{"compound": "Rb2KMnF6", "space_group": "I4/m, no. 87", "system": "V_F^0 (4-fold site), 30 atoms per supercell", "method": "r2SCAN+rVV10", "remark": "doubtful", "calculated widest gap near the Fermi level [eV]": 1.377}
{"compound": "Mg2ZrAg2Ga2", "space_group": "C2/m", "method": "r2SCAN meta-GGA", "remark": "doubtful: two programs disagree under PBEsol", "lattice constant a [Å]": 7.638}
{"compound": "geikielite (magnesium titanate)", "system": "Mo_Ti, 1 of 8 replaced", "method": "LC-ωPBE", "net spin moment of the cell [μB]": 2, "largest spin moment on one atom [μB]": 1.674}
{"compound": "FeAg3F7", "space_group": "Cm, no. 8", "method": "r2SCAN meta-GGA", "lattice constant a [Å]": 7.984, "lattice constant b [Å]": 7.131, "lattice constant c [Å]": 6.216}
{"compound": "ordered Cd0.2Hg0.8Te", "space_group": "I-4m2, no. 119", "system": "(100) slab, 6.9 Å thick layer", "method": "PET-OMAD-S+D3(BJ) (machine-learned potential)", "surface energy [J/m²]": 0.41}
{"compound": "HgPb2Br4", "space_group": "C2/m, no. 12", "method": "DFT (PBEsol)", "lowest optical phonon at the zone centre (negative if imaginary) [cm⁻¹]": 16.63}
{"compound": "Ca2GaAl2", "space_group": "C2/m, no. 12", "system": "V_Al^0 (4-fold site), 30-atom host supercell, chemical potentials taken from the elemental phases", "method": "SevenNet-0 (machine-learned potential)", "formation energy [eV]": 0.79}
{"compound": "ordered Mg0.4Cd0.6S0.8Te0.2", "space_group": "I-4m2, no. 119", "system": "Cu_Mg, 10% Cu-doped", "method": "DD-r2SCANH", "remark": "doubtful: the k-mesh, or the interpolation on it, may be too coarse", "calculated widest gap near the Fermi level [eV]": 1.433}
{"compound": "FrNaH2", "space_group": "P4/nmm", "system": "neutral H interstitial, 32-atom cell", "method": "HSE06 hybrid DFT", "remark": "doubtful: differences from other cells or methods may come from unequal k-meshes, smearings or other settings", "largest spin moment on one atom [μB]": 0.328}
{"compound": "CuNiP", "space_group": "F-43m, no. 216", "system": "Zn_Ni, 1 of 8 replaced", "method": "mBEEF", "density of states within about 0.4 eV of the Fermi level [states/eV per atom]": 0.546}
{"compound": "ordered Cd0.8Hg0.2S0.6Te0.4", "space_group": "Cm, no. 8", "system": "(010) slab, 4.3 Å thick layer", "method": "BLYP", "ionization potential [eV]": 5.20}
{"compound": "MgBeSi2P4", "space_group": "I-4, no. 82", "system": "In_Si (site 1 of 2), 1 of 10 replaced", "method": "MS2", "net spin moment of the cell [μB]": 0.942, "largest spin moment on one atom [μB]": 0.063}